Calculated properties

Task: estimate the harmonic transition-state theory on rev-vdW-DF2 result for the elementary step NbF* + H* → Nb* + HF* on NbSi<sub>2</sub>(10-12) with Si termination (remark: this method missed its lab check on barriers; the surface itself rearranges; only an estimate, as no saddle converged).
Answer: log10(k<sub>rev</sub>/s⁻¹) at 300 °C, per site at unit coverages 13.1

Task: estimate the RPBE//r2SCAN+rVV10 result for the etch step (*C)3Si(OH) + H2O(g) → (*C)2Si(OH)2 + *CH (H2O breaking the Si-C back bond) on OH-terminated 4H-SiC(0001) (one OH per surface Si atom) (0.98 nm² surface cell) (remark: r2SCAN+rVV10 missed its lab check on barriers; a higher saddle may lie on the way; on the hexagonally stacked one of this polytype's two terraces; the saddle covers only a later part of the step).
Answer: activation energy from the adsorbed state 4.04 eV and transition state energy E<sub>TS</sub> referenced to the free reactants 3.99 eV

Task: estimate the harmonic transition-state theory on r2SCAN+rVV10//rev-vdW-DF2 result for CH<sub>3</sub>C(CH)CH* dissociation into CH<sub>3</sub>CCH* and CH* on the Al/Ni-terminated NiAl(110) surface (remark: the same calculation in rev-vdW-DF2 missed its lab check on barriers).
Answer: log10(k<sub>1</sub>/s⁻¹), forward step, T = 200 °C 2.9, log10(k<sub>1</sub>/s⁻¹), forward step, T = 300 °C 4.6, log10(k<sub>1</sub>/s⁻¹), forward step, T = 400 °C 5.8 and log10(k<sub>rev</sub>/s⁻¹) at 300 °C, per site at unit coverages 4.6

Q: What does r2SCAN+rVV10 give for the etch step CHF3(g) → CF2 (near the surface, with no covalent bond to it) + F (on 1 Hf) + H (on 1 O) (CHF3 breaking its C-F bond) on adsorbate-free m-HfO<sub>2</sub>(-111) (1.31 nm² surface cell)?
A: The ΔE<sub>ZPE</sub> for the barrier measured from the adsorbed state is -0.18 eV, the zero-point vibrational energy correction to the TS energy, with separated reactants as the zero of energy is -0.15 eV, the zero-point energy correction to the pre-reaction adsorption energy is 0.03 eV and the ZPVE correction to ΔE<sub>rxn</sub> (product relative to separated reactants) is -0.09 eV.

Task: estimate the r2SCAN+rVV10 result for C at the coincidence interface of Rh(111) with two sheets of graphene (substituting for Rh 2.4 Å from the interface plane, one solute atom per 0.81 nm², matched at 13:16 surface cells, rotated by 13.9°, graphene strained by -1.6% and -1.6%) (remark: not checked against measurements; an idealized interface, with no sites tried inside the graphene; the solute relaxes over 1 Å off that site).
Answer: E<sub>seg</sub> vs. interstitial solute in bulk Rh (E<sub>seg</sub> < 0: segregation favored) 0.56 eV

Q: What does DD-PBE0 give for one Cl atom replacing one O atom in amorphous In-Zn oxide (In:Zn atomic ratio 1:5) (O site with bond lengths of 2.00, 2.11 Å (O–Zn) and 2.15, 2.21 Å (O–In) before defect formation, ε<sub>F</sub> at the CBM, μ = ½E(Cl<sub>2</sub>) and ½E(O<sub>2</sub>)) (remark: a learned potential made the glass; not checked against measurements; one site in one model)?
A: The E<sub>form</sub>, charge state +1 is 1.41 eV.

Task: estimate the r2SCAN+rVV10 result for the reaction AsH2* + H* → AsH* + H2(g) (elimination from an adsorbed fragment; the group's H leaves with the other site's H) at two bonded surface atoms (Si-AsH2 and Si-H) on otherwise H-terminated Si(110) (1.25 nm² supercell) (remark: not checked against measurements; a spin crossing wasn't calculated).
Answer: energy barrier 2.06 eV and overall barrier for reaction and desorption, taken as the largest uphill energy difference from any earlier to any later state 2.06 eV

Q: What does RPBE on rescaled rev-vdW-DF2 geometries give for a single copper solute atom on a substitutional site 1.8 Å below the (100) surface of iridium (remark: the same calculation in rev-vdW-DF2 missed its lab check on pure metals; the real surface reconstructs, unlike this one)?
A: The substitution energy of Cu for Ir relative to bulk Cu and bulk Ir is 0.53 eV and the ΔE<sub>seg</sub> (this site minus the equivalent site at 3.8 Å depth) is 0.07 eV.

Task: estimate the r2SCAN+rVV10 result for a single Mo atom adsorbed on the Ru(0001) surface at a biaxial tensile strain of 1.5% (remark: not checked against measurements).
Answer: activation energy for adatom hopping along the easiest direction 0.585 eV

Q: What does RPBE//rev-vdW-DF2 give for the reaction BH2OC(CH3)(CHC(CH3)(O))* → acac* + BH2* on Cu(111) (acac: acetylacetonate)?
A: The transition-state energy referenced to the vapour-phase reactant is 2.26 eV.

Q: What does r2SCAN give for Pca2₁ Hf<sub>0.5</sub>Zr<sub>0.5</sub>O<sub>2</sub> with Ge on 3.12% and Ti on 3.12% of the cation sites (zero external stress, one Hf<sub>15</sub>Zr<sub>15</sub>GeTiO<sub>64</sub> SQS supercell, one domain, index 1 for the long axis and 3 for the polar axis, pointing along P relative to fluorite) (remark: not checked against measurements)?
A: The piezoelectric coefficient d<sub>33</sub> is -2.1 pm/V, the piezoelectric coefficient d<sub>31</sub> is -9.1 pm/V, the piezoelectric coefficient d<sub>32</sub> is -2.2 pm/V, the piezoelectric coefficient d<sub>15</sub> is -8.1 pm/V, the piezoelectric coefficient d<sub>24</sub> is 10.1 pm/V and the clamped-film piezoelectric coefficient d33,f along c is -4.61 pm/V.

Q: What does transition-state theory on r2SCAN+rVV10 give for MoCl5 adsorbed on a full inhibitor layer of butanal (bound by butanal → C4H7O* + H*; 3.8 per nm²) on clean C54-TiSi<sub>2</sub>(001) (1.57 nm² supercell) (remark: not checked against measurements; the inhibitors move aside, over an unknown barrier; the slab has a lower form; with estimated vibrations)?
A: The E<sub>a</sub>(molecular desorption, 400 °C) in the Arrhenius rate law is 2.63 eV, the log10 of the prefactor of molecular desorption in s⁻¹ at 400 °C is 19.4, the 250 °C rate constant for desorption as the intact molecule, as log10(k/s⁻¹) is -6.0, the 400 °C rate constant for desorption as the intact molecule, as log10(k/s⁻¹) is -0.4 and the 550 °C rate constant for desorption as the intact molecule, as log10(k/s⁻¹) is 3.2.

Task: estimate the TASK result for S-decorated O vacancy near the interface of amorphous Al<sub>2</sub>O<sub>3</sub> on amorphous InGaZnO<sub>4</sub> (within non-crystalline Al<sub>2</sub>O<sub>3</sub>, 1.2 Å from interface no. 1) (remark: one site in one model; shallow levels aren't counted).
Answer: equilibrium trap charge state with E<sub>F</sub> at E<sub>v</sub> of a-InGaZnO<sub>4</sub> 2 e and equilibrium defect charge in the n-type limit, E<sub>F</sub> = E<sub>C</sub> of amorphous InGaZnO<sub>4</sub> 0.00 e

Task: estimate the r2SCAN+rVV10 result for ferroelectric Pca21-phase Hf<sub>0.5</sub>Zr<sub>0.5</sub>O<sub>2</sub> with uncompensated V_O (1.56% of O sites) (coherently strained (001) film, +2% biaxial, disorder represented by one Hf<sub>16</sub>Zr<sub>16</sub>O<sub>63</sub> quasirandom cell, single ferroelectric domain, 1-axis long, 3-axis parallel to the fluorite-referenced polarization) (remark: not checked against measurements).
Answer: d<sub>33</sub>,f along the film normal -6.89 pm/V

Q: What does r2SCAN ΔSCF on r2SCAN+rVV10 geometries give for a C atom (in C4H12NOSi; bonded to 3 H and Si) of the adsorbed product of the step O-SiMe2(NMe2)* + N2O → O-SiMe(NMe2)(OMe)* + N2 (earlier: SiMe2(NMe2)2 binds at O-H and loses NMe2 as HNMe2) on α-cristobalite SiO2(101) with 4.9 single silanols per nm² (coverage 0.61 per nm²) (remark: not checked against measurements; the product may have lower forms)?
A: The C 1s photoemission peak shift on the binding-energy scale, taking C coordinated to 3 H and one Si in vapor-phase SiMe2(NMe2)2 as zero is 0.81 eV, the initial-state C 1s binding-energy shift vs. C bound to 3 H and Si in gas-phase bis(dimethylamino)dimethylsilane is 1.19 eV and the relaxation part of the C 1s BE shift with respect to C bonded to 3 H and one Si in gas-phase BDMADMS is -0.38 eV.

Task: estimate the harmonic transition-state theory on rev-vdW-DF2 result for the reaction ZrCl2* + H* → ZrCl* + HCl* on Si-terminated ZrSi2(021) (axes c < a < b) (remark: this method missed its lab check on barriers).
Answer: log10 of the forward rate coefficient in s⁻¹ per surface site at 200 °C, for unit coverages of the reactants -8.4, log10 of the forward rate coefficient in s⁻¹ per surface site at 300 °C, for unit coverages of the reactants -4.5, log10 of the forward rate coefficient in s⁻¹ per surface site at 400 °C, for unit coverages of the reactants -1.8 and log10(k<sub>rev</sub>/s⁻¹) at 300 °C, per site at unit coverages 12.7

Q: What does HSE06 on r2SCAN geometries give for the four-layer hexagonal inclusion on (111) in GaN (space group No. 216) (for the pair of bounding faces)?
A: The potential energy offset for electrons across the fault, cation-face side minus anion-face side is 0.383 eV.

Task: estimate the HSE06 on r2SCAN geometries result for a Ga atom (bonded to 4 O; 3.86 Å from the defect) at interstitial H (charge +1; as a hydroxyl; nearest metals Ga at 2.4 Å, Zn at 2.5 Å, Zn at 2.5 Å, Zn at 2.6 Å and Zn at 2.8 Å) in amorphous Ga-Zn oxide (Ga:Zn = 1:2) (remark: such values missed their lab check; a learned potential made the glass; includes a lasting rearrangement of the glass).
Answer: C_Q (e²qQ/h) of ⁷¹Ga -18.1 MHz

Q: What does r2SCAN ΔSCF on r2SCAN+rVV10 geometries give for a surface Ru atom (bonded to 6 Al and 4 Ru, and to C of the adsorbate; 0.1 Å above the adsorbate-free surface's top heavy atom; one of 2 alike) beside reacted ZnMe2 (split into CH3Zn (on Ru) and CH3 (on Al and Ru)) on bare RuAl(110) surface (adsorbed at an areal density of 1.00/nm²) (remark: its lab check passed, but had no case like this; its calibration, in a metal, may not carry over; other products may be lower)?
A: The Ru 3d5/2 core-electron binding energy (CEBE) from E<sub>F</sub> on a scale anchored to one measured line is 278.77 eV.

Task: estimate the HSE06 on r2SCAN geometries result for an O atom (bonded to 1 In and 2 Ga; 2.96 Å from the defect) at an O vacancy holding two H (charge 0; as two H on metals; the missing O was bonded to 1 In, 2 Ga and 1 Zn; nearest metals Zn at 1.9 Å, Ga at 2.0 Å, In at 2.2 Å, Ga at 3.0 Å and Ga at 3.2 Å) in amorphous In-Ga-Zn-O (In:Ga:Zn = 1:2:1) (remark: such values missed their lab check; a learned potential made the glass; includes a lasting rearrangement of the glass).
Answer: ¹⁷O quadrupole coupling constant (C_Q) 4.58 MHz

Task: estimate the PBEsol result for zincblende AlN with 16.7% Cr cation substitution (unstressed, disorder represented by a single Al<sub>40</sub>Cr<sub>8</sub>N<sub>48</sub> quasirandom cell) (remark: the same calculation in HSE06 missed its lab check).
Answer: calculated E<sub>gap</sub> (counting any defect levels) 0.00 eV

Task: estimate the PW6B95-D3(BJ)//ωB97X-D3(BJ) result for H + MoO<sub>2</sub>I<sub>2</sub> → HI + MoO<sub>2</sub>I (abstraction, gas phase) (remark: the same calculation in ωB97M-V missed its lab check on activation energies; the saddle lies below the separated products; part of the path wasn't followed, so the barrier may be higher; a far lower saddle may exist).
Answer: transition-state enthalpy at 298 K (relative to the separated reactants, doublet path) -67.5 kJ/mol

Task: estimate the ωB97M-V/SMD//B3LYP-D4 result for the aqueous oxidation of the Si-H bond of Si(OSiH3)3-H (a cluster model of silicon's native oxide) by H2O2 with F⁻ (3 further explicit waters, etchant at 1 mol/L, its parts already together, multistep oxidation) (remark: this method missed its lab check; probably too high, as this functional overestimates saddles with a long O-O bond).
Answer: free energy of activation ΔG<sub>act</sub> (25 °C, max. rise from reactants or any prior minimum) 114.0 kJ mol⁻¹ and per-bond log10 TST rate (rate in s⁻¹) for 1 M preassociated etchant at T = 25 °C -7.2

Task: estimate the harmonic transition-state theory on rev-vdW-DF2 result for the reaction cyclo[CH(SiCl)CHCHCHCH]* → (Cp)* + SiCl* on Si-terminated IrSi(011) (axes b < a < c) (remark: this method missed its lab check on barriers).
Answer: log10(k<sub>1</sub>/s⁻¹), forward step, T = 200 °C 5.2, log10(k<sub>1</sub>/s⁻¹), forward step, T = 300 °C 6.7, log10(k<sub>1</sub>/s⁻¹), forward step, T = 400 °C 7.7 and log10(k<sub>rev</sub>/s⁻¹) at 300 °C, per site at unit coverages 8.8

Q: What does ωB97M-V/SMD//B3LYP-D4 give for OH⁻-induced splitting of GeHF<sub>2</sub>-SiH<sub>3</sub> (SiGe model cluster) at its Ge–Si bond under aqueous conditions (plus 3 explicit H2O, etchant conc. 1 M, proceeding associatively) (remark: this method missed its lab check)?
A: The electronic energy change on forming the reactant complex from the isolated reactants is -27.6 kJ mol⁻¹, the ΔE<sub>elec</sub> of the first intermediate (adduct) vs. separated reactants is -123.8 kJ mol⁻¹, the relative electronic energy of the second intermediate (bond cleaved, new group at the center, separated reactants set to zero) is 20.5 kJ mol⁻¹, the third-step (H transfer) transition-state electronic energy relative to the reactants at infinite separation is 27.2 kJ mol⁻¹ and the E<sub>elec</sub>(PC) rel. to isolated reactants is -147.5 kJ mol⁻¹.

Q: What does LDA give for w-AlN:Y with Y at 33.3% of cation sites ((0001) film, in-plane biaxial strain -3%, a single quasi-random Al<sub>32</sub>Y<sub>16</sub>N<sub>48</sub> configuration) (remark: not checked against measurements)?
A: The a-axis lattice constant is 3.225 Å and the unit-cell edge c is 5.284 Å.

Task: estimate the r2SCAN with HSE06 band edges result for B<sub>Al</sub> in MgAl<sub>2</sub>O<sub>4</sub> spinel (space group No. 227) (growth conditions chosen to minimise the dopant's formation energy, chemical potentials of -5.1 eV (B) and -6.71 eV (Al) referenced to the elements) (remark: an unsure finite-size correction; not checked against measurements).
Answer: energy of formation for net charge +3 with the electron chemical potential at the VBM 0.60 eV

Task: estimate the r2SCAN result for a Zn atom (bonded to 3 O; to 4 O without the defect; 1.90 Å from the defect) at an O vacancy (charge 0; the missing O was bonded to 1 In, 1 Ga and 1 Zn; nearest metals In at 1.8 Å, Zn at 1.9 Å, Ga at 2.3 Å, In at 2.9 Å and In at 3.5 Å) in amorphous InGaZnO<sub>4</sub> (remark: such values missed their lab check; a learned potential made the glass).
Answer: ⁶⁷Zn C_Q 26.3 MHz and electric field gradient asymmetry parameter 0.46

Q: What does HSE06 give for Pb<sub>Zr</sub> in monoclinic ZrO<sub>2</sub> (charge-state-specific ground-state geometry) (remark: not checked against measurements)?
A: The relaxation volume of the defect with charge -2, electron chemical potential at the VBM is 15.6 Å^3, the V<sub>rel</sub> (q = -2, E<sub>F</sub> = CBM) is 16.7 Å^3, the slope of defect formation energy vs. (001) biaxial tensile strain, charge state -2, Fermi level at VBM is -348 meV/% and the first derivative of the defect formation energy with respect to tensile strain, [100] uniaxial stress, q = -2, Fermi level pinned at the top of the valence band is -155 meV/%.

Q: What does r2SCAN+rVV10 give for the reaction [C4H10O3Si]H* + Hf(NMe2)4 → [C4H10O3Si]Hf(NMe2)3* + HNMe2 (Hf(NMe2)4 = tetrakis(dimethylamido)hafnium) at a full inhibitor layer of butyltrihydroxysilane (bound by Si(nBu)(OH)3 + NH2* → SiC4H11O3* + NH3; 3.4 per nm²) on amorphous Si<sub>3</sub>N<sub>4</sub>, surface groups: 4.3 NH<sub>2</sub>/nm² + 4.3 NH/nm² (1.16 nm² supercell) (remark: one patch of a glass that a learned potential made; the slab has a lower form)?
A: The reacting H-N distance at the transition state is 1.32 Å, the reacting Hf-O distance at the transition state is 2.94 Å, the reacting O-H distance at the transition state is 1.19 Å and the reacting Hf-N distance at the transition state is 2.14 Å.

Q: What does scalar-relativistic LDA give for a pair of neutral Sr and La atoms in vacuum (state: lowest found, energy reference: free atoms) (remark: not checked against measurements)?
A: The interaction potential at an internuclear distance of 2.4 Å is 0.497 eV, the interaction potential at an internuclear distance of 2.6 Å is -0.254 eV, the interaction potential at an internuclear distance of 2.8 Å is -0.654 eV and the interaction potential at an internuclear distance of 3 Å is -0.839 eV.

Task: estimate the HSE06 result for Hf<sub>0.5</sub>Zr<sub>0.5</sub>O<sub>2</sub>:La,Ce (P21/c monoclinic), La on 6.25% and Ce on 3.12% of cation sites, compensating vacancies on 1.56% of O sites (unstressed, disorder represented by a single Zr<sub>15</sub>Hf<sub>14</sub>La<sub>2</sub>CeO<sub>63</sub> quasirandom cell) (remark: not checked against measurements).
Answer: pseudocubic short-axis length 5.179 Å, intermediate pseudocubic lattice parameter 5.231 Å and pseudocubic long-axis length 5.336 Å